Simulation summary

| formula | space group | method | theoretical Eg^dir [eV] |
|---|---|---|---|
| Li4Sc2Al2Se3S5 | P1 | ωB97X | 8.406 |